Relaxed structures from a DFT study of Mo substituting for Si at the coincidence interface of Si-terminated CoSi2(111) with Ru(0001)

They can include metastable forms and reference structures, such as a clean host or a free molecule. Learned potentials proposed many of the starting structures, and made any amorphous part.

A periodic cell (Co35MoRu52Si69), relaxed in r2SCAN with the first 34 atoms held:
157
Lattice="9.3964 3.255 0 -7.5171 6.51 0 5.6379 -1.085 23.7908" pbc="T T T"
Ru 3.912 2.855 18.976
Ru 2.38 4.944 18.976
Ru 4.955 5.226 18.976
Ru 8.289 0.727 19.127
Ru 1.214 2.445 19.085
Ru 6.659 3.095 19.085
Ru 12.126 3.571 19.127
Ru 7.745 5.472 19.127
Ru 3.374 7.486 19.085
Ru 5.478 0.576 19.239
Ru -0.377 4.727 19.239
Ru 6.146 7.722 19.239
Ru 9.387 3.257 19.702
Si 7.393 1.989 21.032
Si 11.482 2.164 21.032
Si -1.889 5.427 21.043
Si 9.285 5.617 21.032
Si 3.792 1.95 21.06
Si 1.656 5.5 21.06
Si 5.798 5.575 21.06
Co 3.749 4.342 21.362
Co 9.461 1.158 21.522
Co 7.531 4.242 21.522
Co 11.167 4.371 21.522
Co 5.596 1.034 21.928
Co -0.04 4.396 21.928
Co 5.69 7.596 21.928
Si 1.897 3.27 22.482
Si 5.603 3.274 22.482
Si 9.387 3.257 22.494
Si 3.747 6.482 22.482
Si 7.528 0.05 22.628
Si 13.093 3.25 22.628
Si 7.539 6.47 22.628
Si -1.888 5.426 0.124
Si 3.772 2.183 0.17
Si 1.87 5.401 0.171
Si 5.608 5.438 0.17
Si -0.011 2.171 0.364
Si -5.645 5.428 0.364
Si -0.007 8.679 0.363
Co -3.722 4.328 0.973
Co 3.749 4.339 0.958
Co -0.023 4.384 0.974
Co -1.92 7.561 0.974
Co 1.913 1.11 1.075
Co 7.464 4.363 1.075
Co 1.871 7.545 1.074
Si 5.596 3.23 1.78
Si -1.874 3.277 1.816
Si 1.866 3.292 1.779
Si 9.387 3.253 1.807
Si -3.753 6.481 1.815
Si -0.037 6.507 1.815
Si 3.786 6.491 1.778
Si -3.76 4.336 3.306
Si -0.007 4.342 3.306
Si 3.754 4.337 3.283
Si -1.89 7.589 3.306
Si 1.885 1.08 3.357
Si 7.504 4.347 3.356
Si 1.865 7.582 3.355
Co 9.388 3.249 4.083
Co -1.889 3.266 4.113
Co 1.886 3.259 4.067
Co 5.617 3.252 4.071
Co -3.75 6.501 4.111
Co -0.019 6.495 4.112
Co 3.754 6.493 4.066
Si 0.001 2.171 4.812
Si 7.499 2.163 4.816
Si 3.755 8.666 4.816
Si 3.755 2.164 4.877
Si -1.887 5.418 4.905
Si 1.874 5.414 4.871
Si 5.625 5.421 4.868
Si 9.385 3.245 6.358
Si -1.92 3.266 6.405
Si 1.908 3.251 6.363
Si 5.614 3.27 6.361
Si -3.731 6.523 6.402
Si -0.003 6.454 6.401
Si 3.741 6.485 6.359
Co 7.462 2.126 7.096
Co -0.001 2.208 7.089
Co 3.784 8.656 7.097
Co 3.787 2.196 7.216
Co -1.886 5.41 7.244
Co 1.897 5.378 7.203
Co 5.583 5.427 7.2
Si 1.876 1.076 7.813
Si 7.51 4.323 7.78
Si 1.875 7.587 7.817
Si 5.603 1.054 8.018
Si 0.005 4.359 8.004
Si 5.636 7.577 7.996
Si 3.75 4.329 8.058
Si 7.461 2.075 9.339
Si 0.02 2.197 9.32
Si 3.804 8.683 9.343
Si 3.775 2.199 9.502
Si -1.886 5.392 9.523
Si 1.92 5.421 9.487
Si 5.583 5.396 9.481
Co 1.844 1.076 10.039
Co 7.572 4.238 10
Co 1.889 7.67 10.042
Co 0.025 4.442 10.449
Co 5.666 7.558 10.434
Co 5.563 1.008 10.465
Co 3.763 4.338 10.624
Si 3.549 -0.002 10.948
Si 1.731 3.083 10.926
Si 5.871 3.179 10.937
Si 9.412 3.271 10.946
Si 3.655 6.748 10.942
Mo 7.587 6.253 11.046
Si 0.118 6.696 10.96
Ru -1.881 5.475 12.312
Ru 1.369 0.968 12.745
Ru 7.87 3.959 12.726
Ru 2.02 8.126 12.746
Ru 4.118 1.199 12.91
Ru 6.731 1.456 12.864
Ru -0.174 3.261 12.879
Ru 0.842 5.613 12.925
Ru 6.191 6.258 12.944
Ru 4.752 8.398 12.879
Ru 2.541 3.463 13.025
Ru 5.114 3.746 13.012
Ru 3.578 5.83 13.022
Ru 2.737 0.252 14.924
Ru 5.507 0.452 14.945
Ru 6.701 3.018 14.931
Ru 9.384 3.264 14.864
Ru 7.793 5.528 14.923
Ru 0.702 7.274 14.921
Ru 3.418 7.573 14.945
Ru 1.121 2.438 14.959
Ru 3.924 2.703 15.032
Ru -0.503 4.762 14.971
Ru 2.239 5.019 15.037
Ru 6.231 7.814 14.981
Ru 5.065 5.285 15.056
Ru 9.504 1.725 17.042
Ru 2.414 3.376 16.97
Ru 5.257 3.661 16.979
Ru 7.988 3.928 17.036
Ru 3.568 5.989 16.973
Ru 4.073 1.117 17.056
Ru 6.79 1.427 17.075
Ru -0.304 3.17 17.081
Ru 10.652 4.121 17.061
Ru -1.888 5.432 17.138
Ru 0.79 5.677 17.056
Ru 6.371 6.235 17.059
Ru 4.749 8.444 17.082

A slab (Co35MoRu52Si69), relaxed in r2SCAN with the first 34 atoms held:
157
Lattice="9.3964 3.255 0 -7.5171 6.51 0 0 0 34.78" pbc="T T F"
Ru 3.912 2.855 12.574
Ru 2.38 4.944 12.574
Ru 4.955 5.226 12.574
Ru -1.651 2.217 12.725
Ru 1.214 2.445 12.683
Ru 6.659 3.095 12.683
Ru -4.788 6.826 12.725
Ru 0.772 7.237 12.725
Ru 3.374 7.486 12.683
Ru -3.25 4.467 12.837
Ru -0.377 4.727 12.837
Ru -2.039 7.086 12.837
Ru 9.387 3.257 13.3
Si -0.111 2.362 14.631
Si -5.432 5.419 14.631
Si -1.889 5.427 14.641
Si -0.124 8.499 14.631
Si 3.792 1.951 14.658
Si 1.656 5.5 14.658
Si 5.798 5.575 14.658
Co 3.749 4.342 14.96
Co 1.771 1.116 15.12
Co 7.531 4.242 15.12
Co 1.944 7.668 15.12
Co -3.706 4.341 15.526
Co -0.04 4.396 15.526
Co -1.921 7.544 15.526
Si 1.897 3.27 16.08
Si 5.603 3.274 16.08
Si 9.387 3.257 16.092
Si 3.747 6.482 16.08
Si -1.857 3.215 16.226
Si -3.821 6.505 16.226
Si 0.011 6.56 16.226
Ru 1.298 0.908 6.504
Ru -3.039 2.942 6.516
Ru -0.306 3.17 6.519
Ru 2.449 3.412 6.502
Ru 5.206 3.677 6.502
Ru 7.95 3.932 6.503
Ru -4.63 5.183 6.519
Ru -1.886 5.425 6.521
Ru 0.841 5.671 6.516
Ru 3.6 5.933 6.502
Ru -3.463 7.665 6.516
Ru -0.722 7.923 6.517
Ru 2.006 8.181 6.503
Ru -1.592 2.255 8.539
Ru 1.123 2.482 8.516
Ru 3.911 2.736 8.512
Ru 6.673 2.993 8.516
Ru 9.387 3.256 8.533
Ru 2.28 5.003 8.513
Ru 5.059 5.282 8.513
Ru -4.779 6.754 8.538
Ru 0.709 7.266 8.538
Ru 3.454 7.546 8.517
Ru -3.185 4.534 8.561
Ru -0.466 4.75 8.562
Ru -2.012 6.995 8.56
Ru 2.43 3.393 10.542
Ru 5.231 3.674 10.542
Ru 3.588 5.959 10.542
Ru -3.04 2.961 10.634
Ru 0.824 5.664 10.634
Ru -3.448 7.659 10.634
Ru 1.266 0.893 10.66
Ru -0.296 3.168 10.681
Ru 7.977 3.916 10.661
Ru -4.642 5.178 10.681
Ru -1.889 5.429 10.722
Ru -0.728 7.937 10.682
Ru 2.003 8.217 10.661
Si 3.748 4.342 17.51
Si 1.846 1.096 17.56
Si 7.507 4.318 17.561
Si 1.887 7.609 17.565
Si -3.768 4.337 17.752
Si -0.01 4.345 17.757
Si -1.896 7.597 17.757
Co 1.915 3.242 18.363
Co 5.613 3.305 18.365
Co 9.384 3.256 18.356
Co 3.714 6.475 18.366
Co -1.886 3.209 18.472
Co -3.815 6.53 18.471
Co 0.024 6.538 18.479
Si 0.026 2.154 19.176
Si 3.765 2.195 19.199
Si -5.68 5.398 19.176
Si -1.893 5.425 19.215
Si 1.879 5.396 19.202
Si 5.6 5.43 19.203
Si -0.018 8.722 19.18
Si 1.873 3.255 20.698
Si 5.628 3.263 20.702
Si 3.74 6.505 20.701
Si 1.869 9.757 20.688
Si -1.886 3.251 20.759
Si -3.762 6.512 20.758
Si -0.01 6.509 20.774
Co 0.004 2.152 21.469
Co 3.748 2.18 21.489
Co -5.651 5.422 21.469
Co -1.887 5.423 21.508
Co 1.869 5.415 21.498
Co 5.619 5.427 21.497
Co -0.011 8.687 21.48
Si 7.509 4.349 22.245
Si 1.874 1.077 22.252
Si -3.78 4.335 22.254
Si -0.007 4.314 22.265
Si 3.754 4.336 22.252
Si -1.899 7.605 22.265
Si 1.877 7.599 22.258
Si -0.007 2.158 23.785
Si 3.751 2.173 23.797
Si -5.643 5.42 23.784
Si -1.897 5.412 23.795
Si 1.884 5.414 23.791
Si 5.628 5.424 23.799
Si -0.008 8.693 23.781
Co 7.503 4.335 24.545
Co 1.875 1.077 24.55
Co -3.761 4.335 24.552
Co -0.004 4.324 24.58
Co 3.752 4.345 24.551
Co -1.892 7.594 24.58
Co 1.876 7.597 24.574
Si -0.003 0.01 25.34
Si 1.886 3.235 25.346
Si 5.622 3.261 25.349
Si -1.889 3.235 25.352
Si -3.779 6.501 25.353
Mo -0.007 6.505 25.402
Si 3.765 6.513 25.35
Si 1.873 1.078 26.864
Si -3.747 4.333 26.854
Si -0.002 4.292 26.914
Si 7.501 4.323 26.851
Si 3.744 4.35 26.855
Si -1.924 7.606 26.915
Si 1.908 7.613 26.912
Co -1.883 3.233 27.646
Co 1.889 3.246 27.637
Co 5.615 3.258 27.642
Co 9.382 3.263 27.631
Co -3.774 6.493 27.644
Co 3.766 6.515 27.644
Co -0.006 6.504 27.706
Si 0.005 2.164 28.308
Si 3.746 2.156 28.313
Si -5.653 5.433 28.309
Si -1.9 5.406 28.326
Si 1.891 5.417 28.324
Si 5.631 5.422 28.301
Si -0.016 8.696 28.32

A slab (Co35MoRu52Si69), relaxed in r2SCAN with the first 34 atoms held:
157
Lattice="9.3964 3.255 0 -7.5171 6.51 0 0 0 34.78" pbc="T T F"
Ru 3.912 2.855 12.574
Ru 2.38 4.944 12.574
Ru 4.955 5.226 12.574
Ru -1.651 2.217 12.725
Ru 1.214 2.445 12.683
Ru 6.659 3.095 12.683
Ru -4.788 6.826 12.725
Ru 0.772 7.237 12.725
Ru 3.374 7.486 12.683
Ru -3.25 4.467 12.837
Ru -0.377 4.727 12.837
Ru -2.039 7.086 12.837
Ru 9.387 3.257 13.3
Si -0.111 2.362 14.631
Si -5.432 5.419 14.631
Si -1.889 5.427 14.641
Si -0.124 8.499 14.631
Si 3.792 1.951 14.658
Si 1.656 5.5 14.658
Si 5.798 5.575 14.658
Co 3.749 4.342 14.96
Co 1.771 1.116 15.12
Co 7.531 4.242 15.12
Co 1.944 7.668 15.12
Co -3.706 4.341 15.526
Co -0.04 4.396 15.526
Co -1.921 7.544 15.526
Si 1.897 3.27 16.08
Si 5.603 3.274 16.08
Si 9.387 3.257 16.092
Si 3.747 6.482 16.08
Si -1.857 3.215 16.226
Si -3.821 6.505 16.226
Si 0.011 6.56 16.226
Ru 1.297 0.908 6.505
Ru -3.038 2.942 6.518
Ru -0.306 3.17 6.52
Ru 2.449 3.412 6.504
Ru 5.206 3.676 6.503
Ru 7.95 3.932 6.504
Ru -4.63 5.183 6.52
Ru -1.886 5.425 6.523
Ru 0.841 5.671 6.517
Ru 3.6 5.933 6.504
Ru -3.463 7.665 6.517
Ru -0.722 7.922 6.519
Ru 2.006 8.181 6.505
Ru -1.592 2.255 8.54
Ru 1.123 2.482 8.517
Ru 3.912 2.736 8.514
Ru 6.674 2.993 8.517
Ru 9.387 3.256 8.533
Ru 2.28 5.003 8.514
Ru 5.059 5.282 8.514
Ru -4.779 6.754 8.539
Ru 0.709 7.266 8.539
Ru 3.455 7.546 8.518
Ru -3.184 4.534 8.562
Ru -0.466 4.75 8.563
Ru -2.012 6.995 8.561
Ru 2.43 3.394 10.542
Ru 5.231 3.674 10.542
Ru 3.588 5.96 10.542
Ru -3.04 2.961 10.634
Ru 0.824 5.664 10.635
Ru -3.448 7.659 10.634
Ru 1.266 0.893 10.66
Ru -0.296 3.168 10.681
Ru 7.978 3.916 10.661
Ru -4.642 5.178 10.681
Ru -1.888 5.428 10.723
Ru -0.728 7.937 10.682
Ru 2.003 8.217 10.66
Si 3.748 4.343 17.513
Si 1.849 1.097 17.563
Si 7.509 4.319 17.562
Si 1.889 7.611 17.565
Si -3.766 4.338 17.752
Si -0.007 4.346 17.753
Si -1.894 7.599 17.753
Co 1.916 3.243 18.365
Co 5.615 3.305 18.365
Co 9.385 3.257 18.359
Co 3.714 6.478 18.366
Co -1.883 3.21 18.473
Co -3.811 6.529 18.472
Co 0.027 6.54 18.474
Si 0.028 2.157 19.179
Si 3.766 2.192 19.201
Si -5.679 5.401 19.181
Si -1.889 5.426 19.212
Si 1.879 5.398 19.2
Si 5.6 5.432 19.201
Si -0.018 8.721 19.179
Si 1.879 3.253 20.701
Si 5.629 3.266 20.701
Si 9.387 3.254 20.693
Si 3.739 6.509 20.704
Si -1.889 3.255 20.76
Si -3.772 6.511 20.759
Si -0.007 6.514 20.764
Co 0.002 2.161 21.472
Co 3.756 2.177 21.491
Co -5.661 5.418 21.475
Co -1.887 5.427 21.499
Co 1.871 5.417 21.492
Co 5.616 5.431 21.492
Co -0.009 8.693 21.474
Si 1.873 1.081 22.245
Si 7.507 4.347 22.244
Si -3.775 4.343 22.252
Si -0.008 4.331 22.252
Si 3.749 4.34 22.252
Si -1.886 7.6 22.254
Si 1.862 7.593 22.275
Si -0.011 2.168 23.782
Si 3.753 2.172 23.796
Si -5.653 5.424 23.782
Si -1.886 5.421 23.796
Si 1.872 5.426 23.793
Si 5.629 5.433 23.793
Si -0.009 8.683 23.782
Co 1.87 1.088 24.546
Co 3.756 4.341 24.55
Co 7.502 4.344 24.546
Co -3.768 4.349 24.553
Co -0.005 4.332 24.553
Co -1.887 7.59 24.552
Co 1.865 7.594 24.601
Si -0.011 0.018 25.334
Si 5.635 3.246 25.345
Si -1.89 3.256 25.341
Si 1.877 3.259 25.346
Si -0.025 6.496 25.345
Si 3.764 6.504 25.34
Si -3.775 6.512 25.351
Si 1.864 1.1 26.85
Si 7.501 4.351 26.846
Si -3.755 4.342 26.851
Si -0.016 4.329 26.852
Si 3.766 4.34 26.853
Si -1.896 7.58 26.852
Mo 1.869 7.595 26.999
Co -0.017 0.041 27.648
Co -1.889 3.253 27.643
Co 1.878 3.25 27.638
Co 5.622 3.251 27.635
Co -3.766 6.519 27.643
Co -0.039 6.484 27.659
Co 3.787 6.497 27.653
Si -0.009 2.216 28.31
Si 3.75 2.171 28.274
Si -1.925 5.398 28.314
Si 1.874 5.351 28.314
Si 5.668 5.405 28.31
Si -5.586 5.466 28.313
Si -0.075 8.716 28.312

A slab (Co35MoRu52Si69), relaxed in r2SCAN with the first 34 atoms held:
157
Lattice="9.3964 3.255 0 -7.5171 6.51 0 0 0 34.78" pbc="T T F"
Ru 3.912 2.855 12.574
Ru 2.38 4.944 12.574
Ru 4.955 5.226 12.574
Ru -1.651 2.217 12.725
Ru 1.214 2.445 12.683
Ru 6.659 3.095 12.683
Ru -4.788 6.826 12.725
Ru 0.772 7.237 12.725
Ru 3.374 7.486 12.683
Ru -3.25 4.467 12.837
Ru -0.377 4.727 12.837
Ru -2.039 7.086 12.837
Ru 9.387 3.257 13.3
Si -0.111 2.362 14.631
Si -5.432 5.419 14.631
Si -1.889 5.427 14.641
Si -0.124 8.499 14.631
Si 3.792 1.951 14.658
Si 1.656 5.5 14.658
Si 5.798 5.575 14.658
Co 3.749 4.342 14.96
Co 1.771 1.116 15.12
Co 7.531 4.242 15.12
Co 1.944 7.668 15.12
Co -3.706 4.341 15.526
Co -0.04 4.396 15.526
Co -1.921 7.544 15.526
Si 1.897 3.27 16.08
Si 5.603 3.274 16.08
Si 9.387 3.257 16.092
Si 3.747 6.482 16.08
Si -1.857 3.215 16.226
Si -3.821 6.505 16.226
Si 0.011 6.56 16.226
Ru 1.298 0.908 6.505
Ru -3.038 2.942 6.517
Ru -0.306 3.17 6.52
Ru 2.449 3.412 6.503
Ru 5.206 3.676 6.503
Ru 7.95 3.931 6.504
Ru -4.63 5.182 6.52
Ru -1.886 5.424 6.523
Ru 0.841 5.671 6.517
Ru 3.6 5.932 6.504
Ru -3.463 7.665 6.517
Ru -0.722 7.922 6.518
Ru 2.006 8.181 6.504
Ru -1.592 2.255 8.539
Ru 1.123 2.482 8.517
Ru 3.912 2.736 8.513
Ru 6.674 2.993 8.517
Ru 9.388 3.256 8.533
Ru 2.28 5.003 8.514
Ru 5.059 5.282 8.514
Ru -4.779 6.754 8.539
Ru 0.709 7.266 8.539
Ru 3.455 7.546 8.518
Ru -3.184 4.533 8.562
Ru -0.466 4.749 8.562
Ru -2.012 6.995 8.561
Ru 2.43 3.393 10.542
Ru 5.231 3.674 10.542
Ru 3.588 5.959 10.542
Ru -3.04 2.961 10.634
Ru 0.824 5.664 10.634
Ru -3.447 7.659 10.634
Ru 1.266 0.893 10.66
Ru -0.296 3.167 10.681
Ru 7.978 3.916 10.661
Ru -4.642 5.178 10.681
Ru -1.888 5.428 10.722
Ru -0.728 7.937 10.681
Ru 2.003 8.217 10.66
Si 3.75 4.342 17.512
Si 1.849 1.098 17.562
Si 7.51 4.317 17.562
Si 1.89 7.611 17.564
Si -3.768 4.337 17.754
Si -0.006 4.346 17.754
Si -1.893 7.596 17.753
Co 1.916 3.245 18.364
Co 5.617 3.303 18.364
Co 9.387 3.257 18.362
Co 3.713 6.477 18.369
Co -1.883 3.21 18.472
Co -3.812 6.529 18.47
Co 0.026 6.54 18.476
Si 0.028 2.158 19.183
Si 3.765 2.192 19.197
Si -5.678 5.401 19.189
Si -1.892 5.426 19.215
Si 1.878 5.399 19.209
Si 5.601 5.43 19.206
Si -0.017 8.721 19.186
Si 1.88 3.256 20.695
Si 5.636 3.262 20.694
Si 9.387 3.254 20.695
Si 3.743 6.506 20.705
Si -1.886 3.252 20.761
Si -3.774 6.506 20.75
Si -0.004 6.508 20.763
Co 0.01 2.166 21.48
Co 3.759 2.178 21.48
Co -5.661 5.416 21.491
Co -1.894 5.427 21.506
Co 1.874 5.416 21.509
Co 5.62 5.42 21.499
Co -0.007 8.688 21.488
Si 7.518 4.345 22.246
Si 1.865 1.071 22.262
Si -3.778 4.331 22.253
Si -0.012 4.337 22.255
Si 3.749 4.353 22.274
Si -1.871 7.593 22.268
Si 1.865 7.59 22.268
Si 3.756 2.167 23.688
Si 0.01 2.168 23.781
Si -5.669 5.42 23.792
Si -1.891 5.429 23.794
Si 1.886 5.437 23.803
Si 5.626 5.412 23.792
Si 0.006 8.661 23.791
Co 1.892 1.086 24.582
Co -3.783 4.297 24.56
Co 3.751 4.319 24.591
Co 7.556 4.346 24.554
Co -0.031 4.367 24.563
Co -1.894 7.603 24.587
Co 1.87 7.59 24.595
Si -1.886 3.252 25.337
Si 1.75 3.32 25.292
Si 5.76 3.324 25.288
Si -3.764 6.361 25.29
Si -7.509 6.503 25.367
Si -0.01 6.516 25.378
Si 3.742 6.497 25.374
Mo 3.757 2.164 26.209
Si -3.771 4.335 26.891
Si -0.002 4.341 26.893
Si 7.518 4.331 26.888
Si 1.873 7.589 26.909
Si 1.763 1.015 26.981
Si 3.749 4.464 26.989
Si -1.768 7.527 26.985
Co -1.884 3.25 27.61
Co 1.851 3.261 27.626
Co 5.658 3.266 27.62
Co -3.761 6.48 27.622
Co 0.009 6.497 27.706
Co 3.751 6.52 27.699
Co 1.863 9.751 27.693
Si -0.05 2.202 28.305
Si -5.627 5.386 28.346
Si -1.896 5.362 28.309
Si 5.688 5.441 28.305
Si 0.019 8.706 28.348
Si 1.836 5.424 28.352

A slab (Co35MoRu52Si69), relaxed in r2SCAN with the first 34 atoms held:
157
Lattice="9.3964 3.255 0 -7.5171 6.51 0 0 0 34.78" pbc="T T F"
Ru 3.912 2.855 12.574
Ru 2.38 4.944 12.574
Ru 4.955 5.226 12.574
Ru -1.651 2.217 12.725
Ru 1.214 2.445 12.683
Ru 6.659 3.095 12.683
Ru -4.788 6.826 12.725
Ru 0.772 7.237 12.725
Ru 3.374 7.486 12.683
Ru -3.25 4.467 12.837
Ru -0.377 4.727 12.837
Ru -2.039 7.086 12.837
Ru 9.387 3.257 13.3
Si -0.111 2.362 14.631
Si -5.432 5.419 14.631
Si -1.889 5.427 14.641
Si -0.124 8.499 14.631
Si 3.792 1.951 14.658
Si 1.656 5.5 14.658
Si 5.798 5.575 14.658
Co 3.749 4.342 14.96
Co 1.771 1.116 15.12
Co 7.531 4.242 15.12
Co 1.944 7.668 15.12
Co -3.706 4.341 15.526
Co -0.04 4.396 15.526
Co -1.921 7.544 15.526
Si 1.897 3.27 16.08
Si 5.603 3.274 16.08
Si 9.387 3.257 16.092
Si 3.747 6.482 16.08
Si -1.857 3.215 16.226
Si -3.821 6.505 16.226
Si 0.011 6.56 16.226
Mo 3.892 2.761 4.876
Ru 2.309 3.477 6.427
Ru 5.32 3.753 6.429
Ru -3.457 7.536 6.447
Ru 1.278 0.893 6.487
Ru -3.055 2.935 6.51
Ru -0.301 3.164 6.514
Ru 7.953 3.945 6.498
Ru -4.623 5.169 6.518
Ru -1.887 5.438 6.516
Ru 0.817 5.668 6.513
Ru 3.586 5.958 6.481
Ru -0.699 7.925 6.503
Ru 2.008 8.178 6.504
Ru -1.602 2.257 8.541
Ru 1.121 2.463 8.53
Ru 3.906 2.737 8.508
Ru 6.681 2.985 8.532
Ru 9.384 3.253 8.53
Ru 2.292 5.017 8.523
Ru 5.039 5.295 8.521
Ru 0.712 7.269 8.54
Ru 3.447 7.548 8.52
Ru -3.178 4.537 8.566
Ru -0.47 4.744 8.566
Ru -4.799 6.761 8.551
Ru -1.999 7.003 8.573
Ru 2.429 3.395 10.532
Ru 5.227 3.679 10.53
Ru -3.041 2.961 10.633
Ru 0.821 5.663 10.633
Ru 3.585 5.96 10.555
Ru -3.451 7.659 10.623
Ru 1.264 0.889 10.678
Ru -0.299 3.168 10.679
Ru 7.977 3.917 10.66
Ru -4.642 5.177 10.677
Ru -1.891 5.427 10.721
Ru -0.73 7.939 10.693
Ru 2 8.22 10.666
Si 3.749 4.341 17.515
Si 1.846 1.098 17.564
Si 7.509 4.316 17.561
Si 1.886 7.609 17.566
Si -3.774 4.336 17.752
Si -0.01 4.347 17.752
Si -1.898 7.595 17.753
Co 1.913 3.247 18.367
Co 5.617 3.3 18.367
Co 9.384 3.255 18.361
Co 3.709 6.475 18.37
Co -1.888 3.209 18.466
Co -3.82 6.525 18.472
Co 0.023 6.538 18.475
Si 0.022 2.157 19.177
Si 3.762 2.19 19.195
Si -5.685 5.397 19.2
Si -1.895 5.424 19.208
Si 1.873 5.402 19.218
Si 5.597 5.429 19.199
Si -0.017 8.716 19.195
Si -1.895 3.249 20.748
Si 9.382 3.249 20.691
Si 1.873 3.262 20.701
Si 5.636 3.255 20.701
Si 3.732 6.501 20.704
Si -3.793 6.498 20.756
Si -0.013 6.51 20.762
Co -0.003 2.161 21.468
Co 3.75 2.171 21.479
Co -5.685 5.4 21.508
Co -1.9 5.421 21.494
Co 1.862 5.43 21.525
Co 5.613 5.422 21.489
Co 0.001 8.68 21.505
Si 1.867 1.075 22.223
Si -3.784 4.333 22.24
Si -0.019 4.328 22.238
Si 3.743 4.333 22.232
Si 7.506 4.344 22.231
Si -1.893 7.595 22.231
Si 1.855 7.587 22.35
Si -0.009 2.157 23.777
Si 3.745 2.166 23.776
Si -5.662 5.404 23.805
Si -1.894 5.427 23.79
Si 1.851 5.43 23.816
Si 5.611 5.422 23.789
Si -0.004 8.684 23.803
Co 1.875 1.071 24.52
Co -3.768 4.332 24.544
Co -0.028 4.323 24.542
Co 3.731 4.331 24.527
Co 7.498 4.351 24.535
Co -1.891 7.601 24.527
Co 1.856 7.59 24.707
Si -0.019 0.019 25.285
Si -1.898 3.249 25.326
Si 1.856 3.23 25.303
Si 5.614 3.262 25.303
Si -3.758 6.506 25.307
Si -0.037 6.486 25.296
Si 3.758 6.496 25.296
Si 1.87 1.01 26.819
Si -3.781 4.341 26.838
Si -0.012 4.335 26.837
Si 7.498 4.327 26.833
Si 3.678 4.359 26.825
Si -1.844 7.628 26.821
Co 0.157 6.606 27.536
Co 3.564 6.603 27.535
Co 1.862 9.552 27.523
Co -1.897 3.247 27.611
Co 1.823 3.154 27.587
Co 5.56 3.328 27.587
Co -3.679 6.517 27.592
Si -0.024 1.993 28.194
Si 3.741 2.164 28.211
Si 1.851 5.285 28.222
Si -5.539 5.476 28.222
Si -1.75 5.494 28.199
Si 5.48 5.507 28.196
Si -0.126 8.748 28.218
